Computed values

Within r2SCAN+rVV10, TlYSnBr6 (thallium yttrium tin bromide) in P-31c is found to have a mean Tl Bader volume of 33.2 Å^3, a mean Y Bader volume of 14.8 Å^3, a mean Sn Bader volume of 23.4 Å^3 and a mean Br Bader volume of 41.4 Å^3.
CsCO2N5 in C2/c was studied in r2SCAN, where its mean net atomic charge of Cs from Bader analysis equals 0.92 e, its mean net atomic charge of C from Bader analysis equals 1.42 e, its mean net atomic charge of O from Bader analysis equals -0.50 e and its mean net atomic charge of N from Bader analysis equals -0.27 e.
the Sc-Ru-Ga compound Sc6Ru5Ga in Immm was studied in r2SCAN, where its mean net atomic charge of Sc from Bader analysis equals 1.48 e, its mean net atomic charge of Ru from Bader analysis equals -1.57 e and its mean net atomic charge of Ga from Bader analysis equals -1.03 e.
Within r2SCAN, the Ti-Co-Ni compound Ti6Co2Ni in Fmmm is found to have a V/N of 14.4 Å³ per atom.
Tl3YAs2O6 in P-3m1 was studied in r2SCAN, where its in-plane (ab) hole effective mass equals 2.1 m₀ and its hole effective mass along [001] equals 0.63 m₀.
Within r2SCAN, BaPdSi3 in I4mm is found to have a density of states at the Fermi level of 0.35 per eV per atom.
K3Ca4F12 in Im-3 was studied in r2SCAN, where its formation energy per atom equals -3.54 eV per atom.
the Sr-Ir-Zn compound Sr3Ir2Zn4 in C2/m was studied in r2SCAN, where its electron occupation of the 5d subshell per iridium atom equals 8.8, its Ir 5d-band center vs. EF (occupied states) equals -1.94 eV, its electron occupation of the 3d subshell per zinc atom equals 10 and its Zn 3d-band center vs. EF (occupied states) equals -7.31 eV.